Computed values

crystal	case	method	remark	¹⁷O QCC (C_Q) [MHz]
amorphous In-Zn-O with In:Zn = 5:1	O atom (bonded to 4 In at 2.09 to 2.39 Å) (the lower in coupling of 2 such), pristine, quenched model 3	LAK on r2SCAN geometries	such values missed their lab check; a learned potential made the glass	-2.07